Simulation summary

* Sr₂SiO₄ (0 0 1) (Fddd), 9.7 Å thick film: mTASK valence band maximum below the vacuum level 5.61 eV